compound; symmetry; case; functional; remark; result
transition state in the aqueous cleavage of the Ge-H bond of GeH(GeH3)2-H (a cluster model of germanium) by water; -; "1 further explicit water, in pure water, direct path with no adduct; at this point: Ge-O forms, Ge-H breaks and H transfer"; ωB97M-V/SMD//B3LYP-D4; -; "WBI(Ge–H_leaving) 0.28; q_IAO(central Ge) 0.43 e; partial charge on the leaving hydrogen from intrinsic atomic orbital analysis -0.51 e; WBI(Ge–O, forming) 0.47"
non-crystalline InGaZnO4 formed by cooling at 3 kelvin per picosecond; -; "O atom (neighbours Ga at 1.78 Å (which has 4 O), Zn at 2.02 Å (4 O), In at 2.18 Å (5 O); 2.22 Å from the defect) at an O vacancy (charge +2; the missing O was bonded to 2 In and 1 Ga; nearest metals In at 2.5 Å, In at 2.6 Å, Ga at 2.6 Å, Ga at 3.2 Å and Zn at 3.2 Å), convolved with a 1 eV broadening function, energies calibrated on the observed peak of ZnO"; LAK with a full core hole on r²SCAN geometries; "not checked against measurements; a learned potential made the glass"; "O K-edge absorption intensity at the top of peak 1 of 3 (as a cross section) 0.81 Mb; oxygen K-edge photoabsorption cross section at peak 2 of 3 0.74 Mb; O K-edge XAS peak height (absolute cross section, 3rd of 3 peaks) 0.76 Mb"
SiH2Cl adsorbed on Ni/Si-terminated NiSi(010) (axes b < a < c); -; -; rev-vdW-DF2; some starts fell apart, so it may be short-lived; "q_ads (Bader) -0.16 e; work-function difference between the surface with and without the adsorbate, one adsorbate per 1.16 nm² 0.14 eV; ω_max of the adsorbate (harmonic) 2123 cm^-1"
one Au atom on free-standing monolayer 1H-MoS2 with one S vacancy in the upper face, at 6% biaxial tension; -; -; r²SCAN+rVV10; "this method missed its lab check; the highest hop lies on one face, not in the crossing"; "energy at the penetration transition state, referenced to the free atom -1.33 eV; relative energy of the pass-through transition state (zero: Au atom in its bulk) 2.48 eV; transition-state energy for passing through the sheet, relative to an adatom on the pristine sheet -0.23 eV"
Al(N(CH3)2)3 adsorbed on the Al-terminated Al3Ta(110) surface; -; -; detailed balance with unit sticking on r²SCAN+rVV10//rev-vdW-DF2; the same calculation in rev-vdW-DF2 missed its lab check on binding energies; "lg(k_des/s⁻¹) at T = 200 °C -13.1; lg(k_des/s⁻¹) at T = 300 °C -7.4; lg(k_des/s⁻¹) at T = 400 °C -3.4"
β-Si3N4(0001) with 6.0 Si-H and 6.0 NH per nm²; -; reaction Si-H* + SiMe3(NMe2) → Si-NMe2* + SiHMe3 (SiMe3(NMe2) = (dimethylamino)trimethylsilane), 1.50 nm² cell, gas at 10 Pa; transition-state theory on ωB97M-V//r²SCAN+rVV10; "r2SCAN+rVV10 missed its lab check on sticking probabilities; with estimated vibrations"; "lg(r_net / s⁻¹) per site, competing pathways excluded, T = 150 °C -22.6; lg(r_net / s⁻¹) per site, competing pathways excluded, T = 250 °C -18.9; lg(r_net / s⁻¹) per site, competing pathways excluded, T = 350 °C -16.4; lg(r_net / s⁻¹) per site, competing pathways excluded, T = 450 °C -14.5"
gas-phase electron-impact dissociative ionization Mo(O)H + e⁻ → H⁺ + MoO + 2e⁻; -; -; r²SCAN-D4//ωB97X-D3(BJ); not checked against measurements; thermochemical reaction threshold ΔE(0 K) 16.49 eV
HCl on Ir(111) with 5.8 preadsorbed I atoms per nm²; -; periodic surface cell of 1.03 square nanometres; RPBE//rev-vdW-DF2; the same calculation in rev-vdW-DF2 missed its lab check on clean surfaces; chemisorption or physisorption energy (negative if bound) 0.05 eV
an isolated pair of neutral F and Fe atoms; -; lowest electronic state found, the interaction energy over the bare nuclei's repulsion; scalar-relativistic r²SCAN; not checked against measurements; "interatomic screening function at 0.4 Å separation 0.112; interatomic screening function at 0.45 Å separation 0.0872; interatomic screening function at 0.5 Å separation 0.0681; interatomic screening function at 0.6 Å separation 0.0426; interatomic screening function at 0.7 Å separation 0.0279; interatomic screening function at 0.8 Å separation 0.0189"
HfSiO4; I41/amd; H_i diffusion, path: the lowest for long-range travel along one line, charge +1; r²SCAN; not checked against measurements; "activation barrier for hopping 0.37 eV; migration volume ΔV_m = ∂E_m/∂P -0.1 Å³; strain derivative of the migration barrier for biaxial strain in the (001) plane (tensile positive) 17 meV/%; (∂E_m/∂ε)_min over orientations, uniaxial stress along [100], tension positive 7 meV/%; maximum strain derivative of the migration barrier over orientations, uniaxial stress along [100] (tensile strain positive) 9 meV/%"
amorphous WO3 slab with a surface OH density of 4.1 per nm², modeling the native oxide on tungsten; -; reaction O-H* + Ru(EtCp)2 → O-Ru(EtCp)* + EtCpH (Ru(EtCp)2 = bis(ethylcyclopentadienyl)ruthenium), cell footprint 1.46 nm², gas pressure set to 10 Pa; transition-state theory on rev-vdW-DF2//r²SCAN+rVV10; "this method missed its lab check on sticking probabilities; a lower path may exist; one patch of a glass that a learned potential made"; "lg(r_net / s⁻¹) per site, competing pathways excluded, T = 150 °C -6.0; lg(r_net / s⁻¹) per site, competing pathways excluded, T = 250 °C -4.0; lg(r_net / s⁻¹) per site, competing pathways excluded, T = 350 °C -2.7; lg(r_net / s⁻¹) per site, competing pathways excluded, T = 450 °C -2.0"
the gas-phase reaction Rh(CH2CHCHCH2)Cp → Rh(CH2CHCHCH)Cp + H; -; -; a collision-limit estimate on ωB97M(2)//PBE0-D3(BJ) with Lindemann falloff; not checked against measurements; lg(k_upper / s⁻¹) at 300 °C, 100 Pa of N2 -20.0
wurtzite-structure AlN containing 16.7 at.% magnesium and 16.7 at.% silicon relative to total cations; -; (0001)-oriented film at -2% biaxial strain, single Al32Mg8Si8N48 special quasirandom structure, monodomain; r²SCAN; not checked against measurements; "elastic modulus C11 412 GPa; elastic modulus C12 160 GPa; elastic modulus C13 106 GPa; elastic modulus C33 400 GPa; elastic modulus C44 106 GPa"
amorphous gallium-zinc oxide (1:2 Ga:Zn); -; hydroxyl's O at interstitial H (charge +1); HSE06 ΔSCF on r²SCAN geometries; "a learned potential made the glass; most sites include a lasting rearrangement of the glass"; 1σ spread of the O 1s core-level binding-energy shift over 8 sites 0.58 eV
O-site vacancy in 3:1 In:Ga amorphous oxide (cation atomic ratio); -; N = 180 atoms, sample 4; r²SCAN + transition-state theory; "a learned potential made the glass; not checked against measurements; corrected for the glass's own relaxation; a lower path may be missing"; "Arrhenius E_a of defect diffusivity D, charge +2, 100–400 °C 1.32 eV; log10 D_0 (cm²/s), q = +2, 100–400 °C -1.8"
α-quartz SiO2; P3221; C on Si's site; HSE; -; "r_min(C–O), charge state q = -2 1.42 Å; off-centre displacement of the C atom at charge -2 0.15 Å"
Ta_Cu at the (101)[010] symmetric tilt grain boundary in θ-CuAl2; -; substitutional for Cu in the GB plane, 0.92 nm² per solute; r²SCAN; "not checked against measurements; a lower structure of the clean boundary exists"; solute segregation energy, referenced to a substitutional site in bulk CuAl2 (negative values favour segregation) -0.41 eV
4H-SiC; P63mc; interstitial Ti, with the pure elements as reservoirs; r²SCAN with HSE06 band edges; "a lower state may be missing; not checked against measurements"; "formation energy with the Fermi level at midgap 5.72 eV; ground-state defect charge for E_F − E_V = E_g/2 2 e"
a free-standing (100) film of 6 cation layers cut from antipolar orthorhombic (Pbca) ZrO2; -; indexed on a 10.1 × 5.3 × 5.1 Å cell, with 1 × (O added as a peroxide) on each face per 27 Å² cell; PBEsol on r²SCAN+rVV10 geometries; not checked against measurements; "specific surface energy (mean of both faces, relative to the crystal and free O2 at 0 K) 1.8 J/m²; E − E_ref (ref.: bulk monoclinic P21/c with isolated O2 at 0 K) 542.8 meV per cation; energy of the uncleaved crystal above the bulk monoclinic phase (space group P21/c) 41.0 meV per cation; ΔE_rxn for bare film + O2 → surface peroxide, per O added (negative if exothermic) 0.128 eV; absolute value of the vacuum-level discontinuity across the film 0.00 eV"
reaction CH3O* → HCHO* + H* on Si-terminated ZrSi2(021) (axes c < a < b); -; -; optB88-vdW//rev-vdW-DF2; not checked against measurements; reaction energy for separately adsorbed reactants and products 0.40 eV
HfO2; -; recoiling O atom, monoclinic baddeleyite structure, axes a < b < c, β = 99°, bonded to 4 Hf, 192-atom cell at 0 K, kicked along [-1 0.34 0.28], 20° from pointing at a bonded neighbour, on a line that passes 0.7 Å from the Hf atom 2.0 Å ahead; r²SCAN molecular dynamics; "this method missed its lab check in oxides; the pseudopotentials are a few % off in the closest collision; from the kinematics of one head-on collision with a free atom"; "threshold Xe ion energy for any lasting displacement damage 73.3 eV; knock-on threshold E_th (incident electron energy, any stable defect) 177 keV"
wurtzite AlN; P63mc; N-site vacancy (VN), charge -2, spin 1/2, about Cs symmetry, nucleus: Al with 4 N at 1.86 to 1.90 Å, 5.24 Å from the atom with the most spin, mean of 2 alike; r²SCAN on HSE06 geometries; the isotropic part lacks core polarization; "isotropic ²⁷Al HFCC 30.2 MHz; b(²⁷Al) = (A_∥ − A_iso)/2 1.77 MHz"
dissociation of adsorbed BN into adsorbed B and N on Al-terminated RuAl(100); -; -; harmonic transition-state theory on RPBE//rev-vdW-DF2; -; "log₁₀ of the forward rate constant k_f (s⁻¹) at 200 °C -10.0; log₁₀ of the forward rate constant k_f (s⁻¹) at 300 °C -6.0; log₁₀ of the forward rate constant k_f (s⁻¹) at 400 °C -3.3; log10 of the reverse reaction rate per site in s⁻¹ at unit coverages and 300 °C 4.9"
Ru(OH)⁻ + F dissociation channel of electron attachment to an isolated RuF(OH) molecule; -; -; r²SCAN-D4//ωB97X-D3(BJ); "not checked against measurements; a ground state's spin is unsure"; thermochemical reaction threshold ΔE(0 K) 4.26 eV